Calculated properties

- amorphous HfO2 with 6.7 OH per nm², tris(cyclopentadienyl)lanthanum adsorbed on a full inhibitor layer of butanethiol (bound by BuSH + OH* → C4H9S* + H2O; 3.3 per nm²), less one molecule per cell,, 1.19 nm² cell, gas at 10 Pa: transition-state theory on rev-vdW-DF2//r2SCAN+rVV10 (remark: not checked against measurements; one patch of a glass that a learned potential made; with estimated vibrations) log10 of the equilibrium fractional coverage by the intact molecule at 250 °C, ignoring reactions -2.7
- TiN(111) capped by 1 ML O in the next-layer N positions, with one in three O bearing H, reaction O-H* + Hf(NMe2)4 → O-Hf(NMe2)3* + HNMe2 (Hf(NMe2)4 = tetrakis(dimethylamido)hafnium) at a full inhibitor layer of 3-hexyne (bound by hexyne + H* → C6H11*; 3.1 per nm²), less one molecule per cell,, 1.62 nm² of surface per supercell: r2SCAN+rVV10 (remark: not checked against measurements; other bonds change too) E(adsorbed products) − E(separated reactants) 0.00 eV, overall energy change of reaction from isolated reactants to isolated products -1.36 eV
- α-cristobalite SiO2(101) surface with 4.9 NH2 groups per nm², reaction N-H* + HfCp(NMe2)3 → N-Hf(NMe2)3* + CpH (HfCp(NMe2)3 = (cyclopentadienyl)tris(dimethylamido)hafnium), 10 Pa gas pressure, 1.63 nm² cell: transition-state theory on optB88-vdW//r2SCAN+rVV10 (remark: r2SCAN+rVV10 missed its lab check on sticking probabilities; a higher saddle may lie on the way; a lower path may exist; the slab has a lower form; the surface is metastable, as it has a lower form; with estimated vibrations) common logarithm of the net per-site reaction rate in s⁻¹ at 150 °C, competition from other reactions ignored -10.4, common logarithm of the net per-site reaction rate in s⁻¹ at 250 °C, competition from other reactions ignored -9.2, common logarithm of the net per-site reaction rate in s⁻¹ at 350 °C, competition from other reactions ignored -8.4, common logarithm of the net per-site reaction rate in s⁻¹ at 450 °C, competition from other reactions ignored -7.8